harmonic transition-state theory on RPBE//rev-vdW-DF2 predicts that the reaction CH3CH2OH* → CH3CHOH* + H* on Ru(0001) precovered with 1.3 cod per nm² (1.59 nm² cell, cod: 1,5-cyclooctadiene) has a log₁₀(k_−1/s⁻¹), reverse step, per site with θ = 1 for each reacting adsorbate, T = 300 °C of 6.5.
harmonic transition-state theory on RPBE//rev-vdW-DF2 gives HCOOH* + Cl* → HCOO* + HCl* on Mo(321) (7.2 Cl/nm² precoverage) (supercell area of 1.11 nm²) (remark: the barrier may be too high, as the path starts above the reactants' lowest state; the layer rearranges into a higher form than its reference, and a lower one may exist) a log₁₀(k_−1/s⁻¹), reverse step, per site with θ = 1 for each reacting adsorbate, T = 300 °C of 2.9.
harmonic transition-state theory on RPBE//rev-vdW-DF2 predicts that splitting of BH2OC(CH3)(CHC(CH3)(O))* on Rh(100) into co-product adsorbates acetylacetonate (acac*) and BH2* (acac: acetylacetonate) (remark: further bonds break past the saddle) has a log₁₀(k_−1/s⁻¹), reverse step, per site with θ = 1 for each reacting adsorbate, T = 300 °C of 0.6 and a log10 of the fraction of gas-phase collisions with the surface that lead to reaction at 300 °C of -10.3.
harmonic transition-state theory on r2SCAN+rVV10//rev-vdW-DF2 predicts that the reaction Ir(MeCp)(cod)* + O* → Ir(cyclo[CH2CH2CHCHCH2CHCHCH])(MeCp)* + OH* on Ir(100) (cod: 1,5-cyclooctadiene) (remark: the same calculation in rev-vdW-DF2 missed its lab check on barriers; an adsorbate's ring lies on the surface, and has nearly left its metal; close to its periodic image, so may depend on the cell's size) has a log₁₀(k_−1/s⁻¹), reverse step, per site with θ = 1 for each reacting adsorbate, T = 300 °C of -28.7.
harmonic transition-state theory on optB88-vdW//rev-vdW-DF2 gives the elementary step SiH3Cl* → SiH2Cl* + H* on the Ni/Si-terminated NiSi(111) surface precovered by 1.9 Me-amd nm⁻² (1.54 nm² cell, Me-amd: N,N'-dimethylacetamidinate) (remark: the same calculation in rev-vdW-DF2 missed its lab check on clean surfaces' barriers; the layer rearranges into a higher form than its reference, and a lower one may exist; the search may have missed a lower arrangement of the layer; the barrier may be too low, as DFT didn't follow the whole path; getting through the layer probably has a higher barrier) a log₁₀(k_−1/s⁻¹), reverse step, per site with θ = 1 for each reacting adsorbate, T = 300 °C of 1.8 and a log10 of the unblocked reaction probability per gas-surface encounter at 300 °C (no blocking by the layer) of -0.6.